Calculated properties

At the r²SCAN with HSE06 band edges level, substitutional N on the O site (NO) in BaO$_6$Te$_2$ [Cmcm, #63] (4c site at fractional coordinates (0, 0.95, 0.25), growth optimized for forming this defect) shows a formation energy (E$_F$ = E$_g$/2) of 3.84 eV.